DFT results

S phase (MgCuAl$_{2}$), (010) slab, thickness t = 9.2 Å | PBE+D3 (remark: doubtful: the cell isn't fully relaxed) | E$_{surf}$ 1.37 J/m2
dyscrasite (Ag$_{3}$Sb) (space group Pmm2, orthorhombic), zinc incorporated on the silver sublattice (site 3 of 3), with 16.7% zinc | r2SCAN | unit cell dimension a 3.349 Å | length of lattice vector b 4.546 Å | cell length c 5.167 Å | average of the 12 shortest interatomic distances from the doping site 3.009 Å | relative change in volume per atom -0.117 %
BaLaCuBO$_{5}$ (space group P4bm, tetragonal), indium incorporated on the copper sublattice, 1 in every 4 substituted | r2SCAN+D3(BJ) | density of states within about 0.4 eV of the Fermi energy 0.045 states/eV per atom
Mg$_{2}$AlB$_{6}$ (space group P6/mmm, hexagonal), neutral nitrogen interstitial defect, 36 atoms per supercell | r2SCAN | density of states within about 0.4 eV of the Fermi energy 0.133 states/eV per atom
TiCrP (10-10) (space group P-62m, hexagonal), thickness t = 22.2 Å | LDA (remark: doubtful: it includes the strain energy of another functional's geometry) | E$_{surf}$ 3.12 J/m2
CdZnNCl (11-20) (space group R3m, rhombohedral), thickness t = 5.2 Å | PBE+D3 | calculated smallest valence-to-conduction band gap at the same k-point 1.022 eV
ZrTe$_{2}$ (space group P-3m1, trigonal), free-standing 2D crystal, 3 ML | WC | density of states within about 0.2 eV of the Fermi energy 0.329 states/eV per atom
AlTaO$_{4}$ (110) (space group I4$_{1}$md, tetragonal), thickness t = 4.6 Å | r2SCAN | EA 3.89 eV
InGa$_{2}$As$_{3}$ (11-20) (space group P3m1, trigonal), thickness t = 8.2 Å | optB88-vdW | calculated smallest valence-to-conduction band gap at the same k-point 1.136 eV
K$_{2}$TaNbO$_{6}$ (space group Fm-3m, cubic), neutral vacant potassium site, 40 atoms per supercell | r2SCAN | avg. 1NN radial relaxation around the defect (+ outward, − inward) 0.020 Å | largest displacement magnitude among host-lattice atoms 0.152 Å
B1 YP | LDA | K$_{0}$ 96 GPa
C14 TaCo$_{2}$, iron incorporated on the cobalt sublattice (site 2 of 2), with 4.17% iron | PBEsol | unit cell dimension a 4.700 Å | cell length c 7.647 Å | average of the 6 shortest interatomic distances from the doping site 2.337 Å | relative change in volume per atom 0.115 %
TiMoS$_{4}$ (space group P-6m2, hexagonal), selenium incorporated on the sulfur sublattice (next to 3 Mo), 1 in every 16 substituted | r2SCAN+D3(BJ) | density of states within about 0.4 eV of the Fermi energy 0.184 states/eV per atom
Fe2CoNi (space group Cm), (010) surface, 7.5 Å film | LDA | density of states within about 0.2 eV of the Fermi energy 1.036 states/eV per atom | spin polarization P close to the Fermi level -70.38 % | highest spin magnetic moment among all atomic sites 2.970 μ_B
HfPtS$_{4}$ (space group P2/m, monoclinic), free-standing 2D crystal, 3 ML | LDA | EA 5.45 eV
Mo$_{2}$SSe$_{3}$ (space group P2/m, monoclinic), free-standing 2D crystal, 1-layer | PBE+D3(BJ) | cleaving energy 0.55 J/m2
Sc$_{3}$HfZr$_{2}$FeTe$_{2}$ (space group Pm, monoclinic) | r2SCAN (remark: doubtful: it includes the strain energy of another functional's geometry) | formation enthalpy -0.58 eV/atom
MoSiC2 (space group P63mc), (11-20) surface, 7.8 Å film | optB88-vdW | work function φ 4.85 eV
In2Ga3Al2As7 (space group P1), Zn substituting for Ga (site 3 of 3), 1 in 6 | PBEsol | unit cell dimension a 4.059 Å | length of lattice vector b 7.088 Å | cell length c 12.37 Å | average of the 4 shortest interatomic distances from the doping site 2.438 Å | relative change in volume per atom -0.468 %
NaInSe2 (space group R-3m), (11-20) surface, 7.9 Å film | HSE06@PBE | ionization potential (IP) 6.02 eV
Ag$_{12}$Sn$_{3}$Sb (space group Pmm2, orthorhombic), neutral antisite tin on the silver sublattice (site 5 of 8), 32 atoms per supercell | r2SCAN | avg. 1NN radial relaxation around the defect (+ outward, − inward) 0.066 Å | largest displacement magnitude among host-lattice atoms 0.115 Å
AgTaS$_{3}$ (space group Cmcm, orthorhombic), niobium incorporated on the tantalum sublattice, 1 in every 6 substituted | r2SCAN+rVV10 | density of states within about 0.4 eV of the Fermi energy 0.046 states/eV per atom
Ti$_{5}$CN$_{4}$ (space group I4/m, tetragonal), manganese incorporated on the titanium sublattice (next to 2 C and 4 N), with 20% manganese | PBE | unit cell dimension a 6.759 Å | cell length c 4.207 Å | average of the 6 shortest interatomic distances from the doping site 2.141 Å | relative change in volume per atom -0.971 %
rock-salt LaTe, iodine incorporated on the tellurium sublattice, 1 in every 16 substituted | SevenNet-l3i5 (machine-learned potential) | substitutional energy 0.86 eV